Calculated properties

crystal	space group	theory	remark	highest optical phonon frequency at Γ [cm^-1]
Cr1 Ge3 Ti4	#140	PET-OMat-S (machine-learned potential)	without LO-TO splitting	339
Hf10Ga6C	P-31m	PET-OMat-S (machine-learned potential)	without LO-TO splitting	494
Co2Al3	R-3m	MACE-MPA-0 (machine-learned potential)	without LO-TO splitting	315
Al5 In1	#123	SevenNet-0 (machine-learned potential)	without LO-TO splitting	238
Ba2RhNi2	R-3m	PBEsol	without LO-TO splitting	232
Be1 Cl3 Tl1	#12	PET-OMat-S (machine-learned potential)	without LO-TO splitting	606
Cd4 Hg1 S1 Te4	#160	Stillinger-Weber (force field)	without LO-TO splitting	331
CoPTe	Pca21	PBEsol	without LO-TO splitting	376
C3 Cr1 Mo1 W1	#156	MACE-MPA-0 (machine-learned potential)	without LO-TO splitting	597
As4 La5 S1	#139	PBEsol	without LO-TO splitting	223
Hf4 Mg1 Zn5	#123	PBEsol	without LO-TO splitting	259
Ag1 Cd1 Na1 Se2	#156	PET-MAD-S 1.6 (machine-learned potential)	without LO-TO splitting	166
Pd4 Rh1	#166	PET-OMat-S (machine-learned potential)	without LO-TO splitting	212
C1 N3 Ti6	#11	PET-OMat-S (machine-learned potential)	without LO-TO splitting	610
Ba1 Pd1 Sr3	#36	PBEsol	without LO-TO splitting	134
Co1 Mn5	#189	PET-OMat-S (machine-learned potential)	without LO-TO splitting	296